When Ge1 Pb4 Te5 [Immm] is calculated with PBEsol, the bulk modulus is 46 GPa.
When Hf1 Sc1 Zr2 [Cmmm] is calculated with PBEsol, the bulk modulus is 89 GPa.
We ran PBEsol on Hf1 N4 Nb1 Zr2 [Pmmm] and found that its bulk modulus is 285 GPa.
When Al1 In1 S2 [P$\bar{1}$] is calculated with PBEsol, the bulk modulus is 24 GPa.
When Ga4 Ge1 Se2 Si1 [I$\bar{4}$] is calculated with PBEsol, the bulk modulus is 60 GPa.
We ran PBEsol on Hf2W [C2/m] and found that its bulk modulus is 144 GPa.
When Ga2 In2 S2 Se1 Te1 [Cm] is calculated with PET-OMat-S+D3(BJ) (machine-learned potential), the bulk modulus is 29 GPa.
We ran PET-MAD-S 1.6 (machine-learned potential) on Bi1 F6 Ga1 [R$\bar{3}$] and found that its bulk modulus is 22 GPa.
We ran rVV10 on Cl6 F2 H1 La3 [Cm] and found that its bulk modulus is 33 GPa.
When Cd3 Pd2 [P$\bar{3}$m1] is calculated with PBEsol, the bulk modulus is 102 GPa.
We ran PBEsol on Cu1 V3 [Cmmm] and found that its bulk modulus is 189 GPa.
When Mg2 O5 Zn3 [R3m] is calculated with PBEsol, the bulk modulus is 134 GPa.
When Al2 Cu1 Ti1 [Fm$\bar{3}$m] is calculated with PET-OMat-S (machine-learned potential), the bulk modulus is 111 GPa.
When Ge1 Hf1 S1 [P4/nmm] is calculated with PET-OMAD-S (machine-learned potential), the bulk modulus is 132 GPa.
When Hg1 S1 Se3 Zn3 [P3m1] is calculated with Stillinger-Weber (force field), the bulk modulus is 66 GPa.
We ran PBEsol on Ni6Zn2N [P4/mmm] and found that its bulk modulus is 206 GPa.
When Al4 As3 Sb1 [Amm2] is calculated with LDA, the bulk modulus is 69 GPa.
When Al3 Mn2 Os1 [P4/mmm] is calculated with PBEsol, the bulk modulus is 168 GPa.
We ran PBEsol on Ge1 Mg1 Pd1 Pt1 [Pmmm] and found that its bulk modulus is 148 GPa.
We ran r2SCAN on Al5 In1 N6 [P31m] and found that its bulk modulus is 199 GPa.
We ran PBEsol on Cd1 N12 Zn1 [P1] and found that its bulk modulus is 15 GPa.
When Mn1 Pt2 Ti1 [I4/mmm] is calculated with PBEsol, the bulk modulus is 209 GPa.
When Y3InO [Pm-3m] is calculated with BEEF-vdW, the bulk modulus is 81 GPa.
We ran PBEsol on Ag2 Pd2 Zn1 [I4/mmm] and found that its bulk modulus is 149 GPa.